Simulation summary

r2SCAN run on K3AlP2 in C2/c finished: Al-site bond length averaged over the 2 nearest neighbours = 2.171 Å